HSE06 + Boltzmann transport with a constant mean free path predicts that Zr2Al (space group I4/mcm, tetragonal) (r2SCAN structure) (remark: the same calculation in r2SCAN missed its lab check) has a single-band carrier concentration at 295 K from the absolute value of the mean RH of 7.27 ×10²² cm⁻³ and a ratio of Hall mobility to mean free path (in nm) at 295 K of 0.616 cm² V⁻¹ s⁻¹.